## Re at the Σ17 (530)[001] symmetrical tilt grain boundary in body-centred cubic Mo, solute on the most highly compressed Mo site, 0.87 nm² of boundary per solute atom
r2SCAN meta-GGA results
remark: this method missed its lab check
ΔE_seg (bulk Mo substitutional reference, negative = exothermic segregation): -0.25 eV